{"compound": "SiO2 (amorphous, dried, strained exposed Si, 1.4 free OH/nm²)", "system": "reaction [C2H6N]* + Ru(EtCp)2 → EtCp* + [C2H6N]Ru(EtCp) (Ru(EtCp)2 = bis(ethylcyclopentadienyl)ruthenium) at a full inhibitor layer of (dimethylamino)trimethylsilane (bound by SiMe3(NMe2) → SiC3H9* + C2H6N*; 0.7 per nm²), at a gas pressure of 10 Pa, in a 1.45 nm² simulation cell", "method": "transition-state theory on HSE06-D3(BJ)//r2SCAN+rVV10", "remark": "not checked against measurements; a higher saddle may lie on the way; from a constrained structure, not a true saddle; one patch of a glass that a learned potential made; the slab has a lower form; with estimated vibrations", "log10 of the forward rate constant from the adsorbed state (s⁻¹) at 250 °C": -35.2}
{"compound": "wurtzite CoO(0001) with 5.7 bridging OH per nm² (a model of cobalt's native oxide), carrying the product of Ru(dmbd)(CO)3 → Ru(dmbd)(CO)2* + CO", "system": "reaction Ru(dmbd)(CO)2* + H2 → Ru(dmbd)(CO)(H2)* + CO, 1.40 nm² cell, gas at 10 Pa", "method": "transition-state theory on rev-vdW-DF2//r2SCAN+rVV10", "remark": "not checked against measurements; a higher saddle may lie on the way; a lower path may exist; other bonds change too; the ligand could probably leave far faster unaided; this method nearly closes the oxide's gap; with estimated vibrations", "log10 of the forward rate constant from the adsorbed state (s⁻¹) at 250 °C": 2.3}
{"compound": "bare (111) face of copper", "system": "reaction HfCp2Me2 → HfC11H13* + CH3* (HfCp2Me2 = bis(cyclopentadienyl)dimethylhafnium) at a full inhibitor layer of aniline (bound by aniline → C6H6N* + ½ H2; 5.4 per nm²), at a gas pressure of 10 Pa, in a 1.48 nm² simulation cell", "method": "transition-state theory on rev-vdW-DF2//r2SCAN+rVV10", "remark": "not checked against measurements; a surface atom is drawn up, over an unknown barrier; from a constrained structure, not a true saddle; the top may be a constrained point on the way into the layer; with estimated vibrations", "log10 of the forward rate constant from the adsorbed state (s⁻¹) at 250 °C": -28.6}
{"compound": "bare (0001) face of ruthenium", "system": "reaction HfCp(NMe2)3 → Hf(C5H5)(NMe2)2* + NMe2* (HfCp(NMe2)3 = (cyclopentadienyl)tris(dimethylamido)hafnium) at a full inhibitor layer of benzenethiol (bound by PhSH → C6H5S* + ½ H2; 1.9 per nm²), at a gas pressure of 10 Pa, in a 1.57 nm² simulation cell", "method": "transition-state theory on optB88-vdW//r2SCAN+rVV10", "remark": "not checked against measurements; the inhibitors move aside, over an unknown barrier; with estimated vibrations", "log10 of the forward rate constant from the adsorbed state (s⁻¹) at 250 °C": -11.3}
{"compound": "bare (0001) face of cobalt", "system": "reaction [C5H14NSi]* + CoCp(CO)2 → C5H5* + [C5H14NSi]Co(CO)2* (CoCp(CO)2 = dicarbonyl(cyclopentadienyl)cobalt) at a full inhibitor layer of (dimethylamino)trimethylsilane (bound by SiMe3(NMe2) → SiC5H14N* + ½ H2; 2.0 per nm²), less one molecule per cell,, at a gas pressure of 10 Pa, in a 1.47 nm² simulation cell", "method": "transition-state theory on rev-vdW-DF2//r2SCAN+rVV10", "remark": "not checked against measurements; from a constrained structure, not a true saddle; with estimated vibrations", "log10 of the forward rate constant from the adsorbed state (s⁻¹) at 250 °C": -12.1}
{"compound": "bare W(110)", "system": "reaction [C4H9S]* + MoO2Br2 → Br* + [C4H9S]MoO2Br at a full inhibitor layer of butanethiol (bound by BuSH → C4H9S* + ½ H2; 6.1 per nm²), 1.48 nm² cell, gas at 10 Pa", "method": "transition-state theory on optB88-vdW//r2SCAN+rVV10", "remark": "not checked against measurements; from a constrained structure, not a true saddle; the adsorbed precursor is ionized, so this holds only at about one per cell; the top may be a constrained point on the way into the layer; with estimated vibrations", "log10 of the forward rate constant from the adsorbed state (s⁻¹) at 400 °C": -12.8}
{"compound": "a-Si3N4 with 4.3 NH2/nm² and 4.3 NH/nm²", "system": "reaction N-H* + HfCp(NMe2)3 → N-Hf(NMe2)3* + CpH (HfCp(NMe2)3 = (cyclopentadienyl)tris(dimethylamido)hafnium), at a gas pressure of 10 Pa, in a 1.16 nm² simulation cell", "method": "transition-state theory on rev-vdW-DF2//r2SCAN+rVV10", "remark": "this method missed its lab check on sticking probabilities; a lower, reacted state exists; crowded by its periodic images; its edge-sharing tetrahedra may be unusually reactive; one patch of a glass that a learned potential made; the slab has a lower form; with estimated vibrations", "log10 of the forward rate constant from the adsorbed state (s⁻¹) at 250 °C": -0.3}
{"compound": "non-crystalline HfO2 (OH coverage 6.7 nm⁻²) carrying the Mo(cht)(CO)2* fragment of Mo(cht)(CO)3 → Mo(cht)(CO)2* + CO", "system": "reaction Mo(cht)(CO)2* + H2 → Mo(cht)(CO)(H2)* + CO (with further changes of bonds), at a gas pressure of 10 Pa, in a 1.19 nm² simulation cell", "method": "transition-state theory on ωB97M-V//r2SCAN+rVV10", "remark": "not checked against measurements; a higher saddle may lie on the way; a lower path may exist; one patch of a glass that a learned potential made; the precursor's own reaction is doubtful; the reference surface relaxed to a lower form; the surface rearranged as it relaxed; with estimated vibrations", "log10 of the forward rate constant from the adsorbed state (s⁻¹) at 250 °C": -10.9}
{"compound": "pristine (100) surface of TiN", "system": "reaction [C2H3O2]* + Ru(EtCp)(NC4H4) → EtCp* + [C2H3O2]Ru(NC4H4)* (Ru(EtCp)(NC4H4) = (ethylcyclopentadienyl)(pyrrolyl)ruthenium) at a full inhibitor layer of acetic acid (bound by AcOH → C2H3O2* + ½ H2; 5.6 per nm²), at a gas pressure of 10 Pa, in a 1.78 nm² simulation cell", "method": "transition-state theory on optB88-vdW//r2SCAN+rVV10", "remark": "not checked against measurements; from a constrained structure, not a true saddle; its electronic state is in doubt; with estimated vibrations", "log10 of the forward rate constant from the adsorbed state (s⁻¹) at 250 °C": -36.0}
{"compound": "H-terminated Si(110) (one H per top-layer Si atom)", "system": "reaction Si3H8 → SiH(SiH3)2* + H* (opening one of the surface's Si-Si bonds), at a gas pressure of 10 Pa, in a 1.25 nm² simulation cell", "method": "transition-state theory on optB88-vdW//r2SCAN+rVV10", "remark": "r2SCAN+rVV10 missed its lab check on sticking probabilities; with estimated vibrations", "log10 of the forward rate constant from the adsorbed state (s⁻¹) at 250 °C": -11.9}
{"compound": "bare (110) face of molybdenum", "system": "reaction [C4H7O]* + Ru(tmm)(CO)3 → [C4H7O]Ru(tmm)(CO)2* + CO (Ru(tmm)(CO)3 = tricarbonyl(trimethylenemethane)ruthenium) at a full inhibitor layer of butanal (bound by butanal → C4H7O* + ½ H2; 5.9 per nm²), less one molecule per cell,, at a gas pressure of 10 Pa, in a 1.54 nm² simulation cell", "method": "transition-state theory on r2SCAN+rVV10", "remark": "not checked against measurements; from a constrained structure, not a true saddle; with estimated vibrations", "log10 of the forward rate constant from the adsorbed state (s⁻¹) at 250 °C": -16.7}
{"compound": "bare (111) face of rhodium", "system": "reaction [C6H6N]* + Ru(tmm)(CO)3 → [C6H6N]Ru(tmm)(CO)2* + CO (Ru(tmm)(CO)3 = tricarbonyl(trimethylenemethane)ruthenium) at a full inhibitor layer of aniline (bound by aniline → C6H6N* + ½ H2; 3.0 per nm²), at a gas pressure of 10 Pa, in a 0.99 nm² simulation cell", "method": "transition-state theory on rev-vdW-DF2//r2SCAN+rVV10", "remark": "not checked against measurements; an unconfirmed saddle; its electronic state is in doubt; r2SCAN+rVV10's magnetism here may be an artefact; with estimated vibrations", "log10 of the forward rate constant from the adsorbed state (s⁻¹) at 250 °C": -6.2}
{"compound": "amorphous MoO3 with 4.1 OH per nm² (a model of molybdenum's native oxide)", "system": "reaction O-[C3H9Si]* + MoCl5 → O-MoCl4* + [C3H9Si]Cl at a full inhibitor layer of (dimethylamino)trimethylsilane (bound by SiMe3(NMe2) + H* → SiC3H9* + C2H7N; 2.7 per nm²), less one molecule per cell,, 1.46 nm² cell, gas at 10 Pa", "method": "transition-state theory on rev-vdW-DF2//r2SCAN+rVV10", "remark": "not checked against measurements; may be too low, as electrons probably enter the slab's coarsely sampled conduction band; one patch of a glass that a learned potential made; with estimated vibrations", "log10 of the forward rate constant from the adsorbed state (s⁻¹) at 400 °C": -7.7}
{"compound": "bare C54-TiSi2(001)", "system": "reaction Hf(MeCp)2Me(OMe) → Hf(MeCp)2Me* + OMe* (Hf(MeCp)2Me(OMe) = methoxo(methyl)bis(methylcyclopentadienyl)hafnium), 1.57 nm² cell, gas at 10 Pa", "method": "transition-state theory on rev-vdW-DF2//r2SCAN+rVV10", "remark": "this method missed its lab check on sticking probabilities; a lower, reacted state exists; the saddle may be that of another motion; the slab has a lower form", "log10 of the forward rate constant from the adsorbed state (s⁻¹) at 250 °C": 10.5}
{"compound": "amorphous Al2O3 surface bearing 7.2 OH groups per nm²", "system": "reaction O-H* + MoO2Cl2 → O-MoO2Cl* + HCl at a full inhibitor layer of (dimethylamino)dimethyl(octyl)silane (bound by SiMe2(nOct)(NMe2) + H* → SiC10H23* + C2H7N; 2.7 per nm²), less one molecule per cell,, at a gas pressure of 10 Pa, in a 1.11 nm² simulation cell", "method": "transition-state theory on HSE06-D3(BJ)//r2SCAN+rVV10", "remark": "not checked against measurements; from a constrained structure, not a true saddle; one patch of a glass that a learned potential made; the slab has a lower form; the top may be a constrained point on the way into the layer; with estimated vibrations", "log10 of the forward rate constant from the adsorbed state (s⁻¹) at 400 °C": 10.6, "log10 of the reaction probability per impingement at T = 400 °C": -2.1}
{"compound": "amorphous Si2N2O functionalized with NH2 at 1.7/nm², OH at 3.4/nm² and NH at 3.4/nm²", "system": "reaction O-[C3H9Si]* + Hf(NMe2)4 → O-Hf(NMe2)3* + [C3H9Si]NMe2 (Hf(NMe2)4 = tetrakis(dimethylamido)hafnium) at a full inhibitor layer of (dimethylamino)trimethylsilane (bound by SiMe3(NMe2) + H* → SiC3H9* + C2H7N; 2.5 per nm²), less one molecule per cell,, at a gas pressure of 10 Pa, in a 1.18 nm² simulation cell", "method": "transition-state theory on HSE06-D3(BJ)//r2SCAN+rVV10", "remark": "not checked against measurements; from a constrained structure, not a true saddle; its edge-sharing tetrahedra may be unusually reactive; one patch of a glass that a learned potential made; the slab has a lower form; with estimated vibrations", "log10 of the forward rate constant from the adsorbed state (s⁻¹) at 250 °C": -16.7}